{"formula": "Zr₄CN₃", "sg": "No. 10", "case": "chlorine on the nitrogen site (site 1 of 3), 1 out of 12", "xc": "PBEsol", "substitution energy [eV]": 2.98}
{"formula": "GeSi5N8", "sg": "Pm", "case": "neutral N vacancy (site 8 of 8), 28-atom cell, from the pure elements", "xc": "MACE-MPA-0 (machine-learned potential)", "formation energy [eV]": 4.85}
{"formula": "In₃PAs₂", "sg": "No. 20", "case": "(110)-oriented surface, 11.4 Å thick film", "xc": "TPSS", "remark": "doubtful: it includes the strain energy of another functional's geometry", "surface energy [J/m²]": 0.66}
{"formula": "TiMoN", "sg": "I-4m2", "case": "(100) surface, 4.2 Å film", "xc": "PBE", "density of states within about 0.2 eV of the Fermi level [states/eV per atom]": 0.711}